DFT results

DFT-PBEsol predicts that trigonal C1 Mo3 N3 Ta1 in P3m1 has a density of states within about 0.4 eV of the Fermi level of 0.329 states/eV per atom.
DFT-HSE06 predicts that the (10-10) surface of Ti2ZnN in P63/mmc (12.9 Å film) has a calculated band gap of 0.00 eV.
DFT-r2SCAN gives In3Ga2As3Sb2 in Imm2 a volume of 28.6 Å³ per atom.
DFT-PBEsol gives Fe on the Pt site (next to 2 In and 10 Pt) in hexagonal In1 Pt5 in P-62m (site fraction 1/30) a substitution energy of -0.18 eV.
DFT (LDA) gives Zr on the Ca site in tetragonal Au2 Ba1 Ca1 in P4/mmm (site fraction 1/8) (remark: doubtful: it includes the strain energy of another functional's geometry) a substitution energy of 0.71 eV.
DFT-HSE06 predicts that rhombohedral N4 Sc5 in R-3m (remark: doubtful: it includes the strain energy of another functional's geometry) has an energy of formation of -1.87 eV per atom.
vdW-DF-cx gives the (100) surface of Pd7In in I4/mmm (5.9 Å film) a density of states within about 0.2 eV of the Fermi level of 1.446 states/eV per atom.
DFT-PBEsol gives the (110) surface of NbW2Ge2Si4 in I4mm (9.2 Å film) a surface energy of 2.26 J/m².
DFT-HSE06 predicts that the (100) facet of monoclinic Mo1 Nb8 V2 in C2/m (22.6 Å thick film) has a calculated band gap of 0.00 eV.
DFT-PBEsol gives the (110) facet of cubic Co1 Pt1 Zn2 in Fm-3m (4.2 Å thick film) a net moment of 0.30 μB per atom.
r2SCAN+rVV10 gives the (010) facet of orthorhombic Si3 Sn1 in Imm2 (H-terminated 6.6 Å slab) an electron affinity of 3.71 eV.
HISS predicts that V substituting for Nb in NbSn5 in Pmma (1 in 4) has a density of states within about 0.4 eV of the Fermi level of 0.359 states/eV per atom.
DFT-r2SCAN predicts that Pd on the Au site in monoclinic Au1 Li1 P2 in Cc (site fraction 1/10) has a substitution energy of 0.44 eV.
OFR2 gives orthorhombic Ge6 Nb2 Ta1 in C222 a density of states within about 0.4 eV of the Fermi level of 0.332 states/eV per atom.
DFT-PBEsol gives rhombohedral Hf1 N4 Nb1 Zr2 in R3m (remark: without LO-TO splitting) a top optical phonon of 542 cm⁻¹.
PET-MAD-S 1.6+D3(BJ) (machine-learned potential) gives a two-dimensional (2D) nanosheet of monoclinic Ca1 P1 S3 in C2/m (1L) a cleavage energy of 0.23 J/m².